Computed values

At the PET-OMAD-S (machine-learned potential) level, ScHf2Zr2 (C2/m) shows a K0 of 88 GPa.

At the r²SCAN+rVV10 level, NbWSSe3 (P3m1) (+1.6% biaxial strain in the (0001) plane, other dimensions held) shows a density of states within about 0.2 eV of the Fermi energy of 0.520 states/eV per atom.

According to MS-PBEl, NbWSi2C4 (P3m1) has a density of states within about 0.2 eV of the Fermi energy of 0.322 states/eV per atom.

At the DFT-PBEsol level, TiAgCu2 (Fm-3m) shows a lowest zone-center optical phonon frequency (negative if imaginary) of 154.8 1/cm.

At the PET-OMat-S (machine-learned potential) level, ZnSc4C2S (P-6m2) (remark: without LO-TO splitting) shows a highest-frequency Γ mode without LO–TO splitting of 525 1/cm.

Experiment gives SrF2 (Fm-3m) a longitudinal speed of sound of 5.228 km/s (260 K, Hill average of single-crystal elastic constants), a transverse speed of sound of 2.845 km/s (300 K, Hill average of single-crystal elastic constants) and a Debye temperature of 378 K (cubic, single crystal). At the DFT-r2SCAN level, cubic strontium difluoride (Fm-3m) (started as fluorite) shows a speed of sound (longitudinal, polycrystalline) of 5.346 km/s, a vt (polycrystal) of 2.871 km/s and an elastic Debye temperature θD of 377.0 K.

According to HSE12, CoSi2 (cobalt disilicide) (I4/mcm) has a calculated Eg of 0.00 eV.

According to DFT-r2SCAN, NbB3 (R-3m) (on the lattice of MoB3) has a mean nearest-neighbour distance of 1.857 Å and a ⟨dNN⟩ (Nb site, 12-fold coordination) of 2.336 Å.

At the DFT-HSE06 level, ZrZnAl2 (P4/mmm) shows a V/N of 16.8 A^3/atom.

At the DFT-HSE06 level, Ag2GeS2Te (Cmc21) (+4.5% shear strain between [010] and [001]) (remark: without LO-TO splitting) shows a highest-frequency Γ mode without LO–TO splitting of 407 1/cm.

At the DFT-r2SCAN level, Li2AcBSe4 (I-42m) shows an electron effective mass m* of 0.40 m_0.

According to DFT-HSE06, CeAgO (P4/nmm) has a V/N of 20.9 A^3/atom.